Computed values

monoclinic TaWMo2 in P2/m, biaxial ε_∥ = -2%, (001) plane | revPBE | density of states within about 0.2 eV of the Fermi level: 0.432 states/eV per atom | mean Fermi velocity: 7.256 10⁵ m/s | energy relative to the unstrained cell: 18.09 meV/atom | mean in-plane stress, positive in tension: -8.767 GPa
trigonal HfNb2N3 in P-3m1, lattice parameters set to HfZr2N3 values | r2SCAN meta-GGA | density of states within about 0.2 eV of the Fermi level: 0.450 states/eV per atom
NbWS4 in P-6m2 | r²SCAN+D3(BJ)-ATM | density of states within about 0.2 eV of the Fermi level: 0.425 states/eV per atom
trigonal Ag2CuSn in P3m1, external pressure of 5 GPa | r2SCAN meta-GGA | density of states within about 0.2 eV of the Fermi level: 0.323 states/eV per atom
orthorhombic WMo in Cmmm | DFT (PBEsol) | density of states within about 0.2 eV of the Fermi level: 0.540 states/eV per atom
tetragonal MnFe in P4/mmm | TPSS (remark: doubtful) | density of states within about 0.2 eV of the Fermi level: 1.500 states/eV per atom | mean Fermi velocity: 3.244 10⁵ m/s
hexagonal AgBSi in P6_3/mmc, external pressure of 7.5 GPa | DFT (PBEsol) | density of states within about 0.2 eV of the Fermi level: 0.146 states/eV per atom
orthorhombic AuNiIn8 in C222 | rSCAN (remark: doubtful: the k-mesh, or the interpolation on it, may be too coarse) | density of states within about 0.2 eV of the Fermi level: 0.443 states/eV per atom
hexagonal PdIrGe in P6_3/mmc, external pressure of 4 GPa | DFT (PBE) | density of states within about 0.2 eV of the Fermi level: 0.524 states/eV per atom
orthorhombic NbMo in Cmmm, (100)-plane biaxial strain: +3%, cell clamped out of plane | DFT (PBEsol) | density of states within about 0.2 eV of the Fermi level: 0.706 states/eV per atom | mean Fermi velocity: 6.907 10⁵ m/s | energy relative to the unstrained cell: 44.48 meV/atom | mean in-plane stress, positive in tension: 14.22 GPa
Fe2Ni in I4/mmm, started as I4/mmm | r2SCAN meta-GGA | density of states within about 0.2 eV of the Fermi level: 0.689 states/eV per atom | mean Fermi velocity: 4.206 10⁵ m/s | spin polarisation near the Fermi level: -58.55 % | largest spin moment on one atom: 2.848 μB
trigonal Co2PdNi3 in P3m1, (0001)-plane biaxial strain: -4.5%, cell clamped out of plane | DFT-LDA | density of states within about 0.2 eV of the Fermi level: 1.096 states/eV per atom | spin polarisation near the Fermi level: -67.12 % | largest spin moment on one atom: 1.615 μB
orthorhombic TaMo2 in Fmmm | DFT (PBEsol) | density of states within about 0.2 eV of the Fermi level: 0.502 states/eV per atom | mean Fermi velocity: 7.811 10⁵ m/s
monoclinic TaSnTe4 in P2/m | rev-vdW-DF2 | density of states within about 0.2 eV of the Fermi level: 0.468 states/eV per atom | shear modulus (Hill average): 15.20 GPa | Young's modulus (Hill average): 38.92 GPa
Ni3Ag2CuSn2 in Pm, +1% biaxial strain in the (010) plane | DFT (PBEsol) | density of states within about 0.2 eV of the Fermi level: 0.484 states/eV per atom | energy relative to the unstrained cell: 1.588 meV/atom | mean in-plane stress, positive in tension: 1.846 GPa
cubic AgCuNiSn in F-43m | TPSS | density of states within about 0.2 eV of the Fermi level: 0.447 states/eV per atom | mean Fermi velocity: 7.329 10⁵ m/s
GaIn2 in I4/mmm | DFT (PBEsol) | density of states within about 0.2 eV of the Fermi level: 0.395 states/eV per atom
rhombohedral ZnSnBi2 in R3m, [11-20]–[0001] shear strain: +4.5% | MS2 | density of states within about 0.2 eV of the Fermi level: 0.158 states/eV per atom | mean Fermi velocity: 5.947 10⁵ m/s
trigonal In2BAs3 in P3m1, -1% uniaxial strain parallel to [0001] | DFT (PBE) | density of states within about 0.2 eV of the Fermi level: 0.066 states/eV per atom
Pt3NiSi4 in Pm | WC | density of states within about 0.2 eV of the Fermi level: 0.263 states/eV per atom
cubic ReFe2Si in Fm-3m | r2SCAN meta-GGA | density of states within about 0.2 eV of the Fermi level: 0.638 states/eV per atom | mean Fermi velocity: 3.156 10⁵ m/s | spin polarisation near the Fermi level: 64.69 % | largest spin moment on one atom: 1.384 μB
tetragonal Li2FeTe2 in P-4m2, biaxial ε_∥ = +0.5%, (001) plane | DFT-LDA (remark: not the ground state) | density of states within about 0.2 eV of the Fermi level: 0.974 states/eV per atom | spin polarisation near the Fermi level: -98.33 % | largest spin moment on one atom: 3.159 μB
ScInZr2N4 in Cmmm | r2SCAN meta-GGA | density of states within about 0.2 eV of the Fermi level: 0.228 states/eV per atom
LaAsP2 in C2/m, -3% biaxial strain in the (010) plane | r2SCAN meta-GGA | density of states within about 0.2 eV of the Fermi level: 0.357 states/eV per atom | energy relative to the unstrained cell: 16.56 meV/atom | mean in-plane stress, positive in tension: -4.221 GPa